First-principles data

crystal, case, theory, remark, C_Q (e²qQ/h) of ¹⁷O [MHz]
InGaZnO4 (amorphous), "O atom (bonded to 2 In, 1 Ga and 1 Zn; 3.99 Å from the defect) at interstitial H (charge +1; as a hydroxyl; nearest metals In at 2.5 Å, In at 2.7 Å, In at 2.7 Å, Ga at 2.7 Å and Ga at 2.8 Å)", LAK on r²SCAN geometries, such values missed their lab check; a learned potential made the glass, -2.50